WC predicts that a neutral selenium vacancy in a sheet of B1 Se1 (36-site supercell, μ_B at the B-rich limit) (remark: doubtful: it includes the strain energy of another functional's geometry) has a formation energy E_f of 3.96 eV.

r²SCAN+SOC predicts that the (311) surface of L12 Pt3Ag (Pm-3m) (3.6 Å film) (remark: doubtful) has a N(E) within ~0.2 eV of EF of 1.055 states/eV per atom.

r²SCAN+D3(BJ) gives Ag1 Pd2 Sn4 (R-3m, No. 166) a ΔHf of -0.28 eV per atom.

r2SCAN meta-GGA gives the (10-11) face of C1 Cr2 Rh2 (R-3m, No. 166) (4.7 Å slab) (remark: doubtful) a N(E) within ~0.2 eV of EF of 0.894 states/eV per atom, a spin polarisation near the Fermi level of 15.76 % and a maximum spin magnetic moment on a single atom of 2.370 μB.

HSEsol predicts that Cu1 Ni2 (C2/c, No. 15) (remark: doubtful: the cells may be in different spin or electronic states, so their differences needn't come from the stated change) has a total magnetic moment per atom of 0.58 μB per atom.

PBEsol+D3(BJ) gives a neutral bromine vacancy (site 3 of 3) in Br5 Sb1 Sr4 (C2/m, No. 12) (cell size N_atoms = 30) (remark: doubtful: a missing or small moment may come from starting with too little spin, or none) a net spin magnetic moment per cell of 0.000 μB and a maximum spin magnetic moment on a single atom of 0.000 μB.

PET-OMAD-S (machine-learned potential) gives the (110) face of ordered Zr0.8Ti0.2Zn (P4/mmm, No. 123) (4.6 Å slab) an E_surf of 1.82 J/m2.

r²SCAN+rVV10 predicts that Ti9Ge2Te16 (Cm) (close pair) has a N(E) within ~0.4 eV of EF of 0.472 states/eV per atom and a pair binding energy (negative = bound) of 0.042 eV.

DFT-LDA predicts that a 2D form of Hf1 Nb1 S2 Te2 (P2/m, No. 10) (2L) has a N(E) within ~0.2 eV of EF of 0.574 states/eV per atom.

DFT (PBEsol) gives the (110) surface of Mg4Rh5Zn (P4/mmm) (8.7 Å film) an E_surf of 1.74 J/m2.

PET-MAD-S 1.6 (machine-learned potential) gives an indium substitutional on germanium in Ge4 Ta1 Zr5 (P4/m, No. 83) (1 out of 12) a ΔE_sub of 1.63 eV.

HSE06 hybrid DFT predicts that the (100) face of Hf1 Ni1 Y1 (P4/nmm, No. 129) (13.3 Å slab) has a calculated energy gap of 0.00 eV.

HSE06 hybrid DFT predicts that Pb3 Se2 Sn1 Te2 (P4mm, No. 99) has a calculated largest energy gap near the Fermi level of 0.301 eV and a calculated E_gap (HOMO-LUMO) of 0.301 eV.

MS-PBEl gives an yttrium substitutional on barium in Ba2 Mg1 O1 Sr1 (P4/mmm, No. 123) (1 out of 12) a N(E) within ~0.4 eV of EF of 0.729 states/eV per atom.

HSE06 hybrid DFT gives Ga substituting for B (next to 3 As and 1 P) in In3B3P5As (P3m1) (1 in 9) a ΔE_sub of -1.39 eV.

HSE06 hybrid DFT predicts that Zn substituting for Co in Y2CoNiB2N2 (P-4m2) (1 in 4) has a ΔE_sub of 0.76 eV.